Simulation summary

formula	symmetry	system	method	remark	ΔE_sub [eV]
titanite-type CaGe₂O₅	C2/c, #15	Ni incorporated on the Ge sublattice (6-fold site), substitution level 1/8	HSE06	-	3.88
Ba-Ni-Cu compound BaNiCu₂	R-3m, #166	Pd incorporated on the Cu sublattice, substitution level 1/16	r²SCAN+rVV10	doubtful: it includes the strain energy of another functional's geometry	-0.72
In₂GaPAs₂	Pm, #6	Sn incorporated on the As sublattice (site 4 of 4), substitution level 1/8	optB88-vdW	doubtful: it includes the strain energy of another functional's geometry	1.24
Lu2SiO5	P21/c	Se substituting for O (site 2 of 5), 1 in 20	HSE06	-	4.49